Computed values

Task: estimate the DFT (r2SCAN) result for Y₃NbPt₁₂ [No. 123].
Answer: heat of formation -0.98 eV atom⁻¹

Q: What does r2SCAN+U give for SrUNbO₆ [No. 163]?
A: The heat of formation is -3.34 eV atom⁻¹.

Task: estimate the r2SCAN+rVV10 result for CaPdBi [No. 216].
Answer: heat of formation -0.77 eV atom⁻¹

Task: estimate the DFT (r2SCAN) result for Ti₆RhGe₂ [No. 189].
Answer: heat of formation -0.60 eV atom⁻¹

Q: What does DFT (r2SCAN) give for LiEuF₃ [No. 221]?
A: The heat of formation is -3.69 eV atom⁻¹.

Task: estimate the DFT (r2SCAN) result for Zr₅In₂Si₂ [No. 64].
Answer: heat of formation -0.64 eV atom⁻¹

Q: What does r2SCAN+rVV10 give for Ba₂Sr₄Sb₃O₂ [No. 139]?
A: The heat of formation is -1.88 eV atom⁻¹.

Q: What does DFT (r2SCAN) give for RbLaCr2O8 [P4/nnc]?
A: The heat of formation is -2.43 eV atom⁻¹.

Q: What does DFT (r2SCAN) give for NpAsP [No. 129]?
A: The heat of formation is -0.99 eV atom⁻¹.

Q: What does DFT (r2SCAN) give for NaOsO3 [R3]?
A: The heat of formation is -1.35 eV atom⁻¹.

Task: estimate the DFT (r2SCAN) result for Tm3Ni6Ga2 [Im-3m].
Answer: heat of formation -0.59 eV atom⁻¹

Q: What does r2SCAN+rVV10 give for RhIrBi₆ [No. 12]?
A: The heat of formation is -0.11 eV atom⁻¹.

Task: estimate the DFT (r2SCAN) result for Np₂H₄S [No. 166].
Answer: heat of formation -0.99 eV atom⁻¹

Q: What does DFT (r2SCAN) give for La₉YIn₂ [No. 123]?
A: The heat of formation is -0.24 eV atom⁻¹.

Q: What does DFT (r2SCAN) give for ZnGa₄Al₁₅ [No. 123]?
A: The heat of formation is 0.05 eV atom⁻¹.

Q: What does DFT (r2SCAN) give for Sc₄NiPt₅ [No. 12]?
A: The heat of formation is -1.14 eV atom⁻¹.

Task: estimate the r2SCAN+rVV10 result for C₂H₉GeNO [No. 62].
Answer: heat of formation -0.11 eV atom⁻¹

Q: What does DFT (r2SCAN) give for HfTiV4 [F-43m]?
A: The heat of formation is 0.07 eV atom⁻¹.

Task: estimate the DFT (r2SCAN) result for Ba₂CuSn₂F₁₄ [No. 15].
Answer: heat of formation -3.06 eV atom⁻¹

Q: What does DFT (r2SCAN) give for Cs₂U₄Nb₄O₂₃ [No. 8]?
A: The heat of formation is -3.07 eV atom⁻¹.

Task: estimate the r2SCAN+U result for CsFeBP₂O₈(OH) [No. 14].
Answer: heat of formation -2.34 eV atom⁻¹

Q: What does r2SCAN+U give for Ca2FePdO6 [C2/m]?
A: The heat of formation is -1.94 eV atom⁻¹.

Task: estimate the DFT (r2SCAN) result for terbium metaborate (TbB₃O₆) [No. 60].
Answer: heat of formation -2.98 eV atom⁻¹

Task: estimate the r2SCAN+rVV10 result for Al₃S₃I [No. 62].
Answer: heat of formation -0.98 eV atom⁻¹